compound & symmetry & theory & result \\
\hline
Bi6O12Se & R-3, No. 148 & r2SCAN & average electron effective mass 1.20 m_e \\
CaMg2NSb & P4/mmm, No. 123 & r2SCAN & theoretical lowest direct bandgap including spin-orbit interaction 0.31 eV \\
XeF2 & I4/mmm & r²SCAN+rVV10 & average Bader charge of Xe 1.24 e; average Bader charge of F -0.62 e \\
Ca2Ni3Si5 & Ibam, No. 72 & r2SCAN & ρλ figure of merit along the worst transport axis 22.0 ×10⁻¹⁶ Ω m² \\